DFT results

- (V_N + F) complex near the h-BN/monolayer-MoS2 interface, 1.8 Å into the h-BN from interface 1: HSE06+D3(BJ) (remark: one site in one model; includes a wider rearrangement of the stack; not checked against measurements) binding energy (positive if bound) relative to interstitial F 3.2 Å into the h-BN (Fermi level at the VBM of monolayer MoS2) 5.20 eV, binding energy (positive if bound) relative to interstitial F 3.2 Å into the h-BN (Fermi level at mid-gap of monolayer MoS2) 3.37 eV